Computed values

crystal & symmetry & case & functional & remark & result \\
\hline
β-CuCNS & No. 186 & biaxial ε$_{∥}$ = +0.5%, (10$\bar{1}$0) plane & r2SCAN meta-GGA & - & lowest zone-centre optic mode frequency (negative when imaginary) 29.09 1/cm; ⟨ε$_{∞}$⟩ 4.577; directionally averaged long-wavelength refractive index 2.139 \\
V$_{3}$Li & No. 65 & - & r2SCAN meta-GGA & doubtful & electron-phonon coupling parameter 1.068; mean free path l$_{e}$ of conduction electrons at 300 K 2.199 nm \\